Simulation summary

| compound | case | functional | remark | log10 of the reactive sticking probability at 300 °C, assuming no blocking by the layer |
|---|---|---|---|---|
| reaction (CH3)2NNH2* → N(CH3)2* + NH2* on Ru(0001) precovered with 3.1 Me-amd per nm² | 1.59 nm² cell, Me-amd: N,N'-dimethylacetamidinate | harmonic transition-state theory on RPBE//rev-vdW-DF2 | the barrier may be too high, as the path starts above the reactants' lowest state; may be too fast, as any rise to the separated fragments isn't counted | -32.3 |
| (CH₃)₃CNH₂* → CH₃C(CH₂)(CH₃)NH₂* + H* on acac-precovered Ir(111) (3.1 acac/nm²) | 1.61 nm² cell, acac: acetylacetonate | harmonic transition-state theory on RPBE//rev-vdW-DF2 | the layer has a lower arrangement that the search missed; the layer rearranges into a higher form than its reference, and a lower one may exist; the search may have missed a lower arrangement of the layer; any barrier to entering the layer is left out; may be too fast, as any rise to the separated fragments isn't counted | -31.3 |
| surface reaction CH₃CH₂I_ads → CH₃CHI_ads + H_ads on Mo(110) with 10.7 × 10¹⁴ cm⁻² of preadsorbed O | periodic surface cell of 1.12 square nanometres | harmonic transition-state theory on r²SCAN+rVV10//rev-vdW-DF2 | the same calculation in rev-vdW-DF2 missed its lab check on clean surfaces' barriers; the layer has a lower arrangement that the search missed; the layer rearranges into a higher form than its reference, and a lower one may exist; any barrier to entering the layer is left out; further bonds break past the saddle | -2.2 |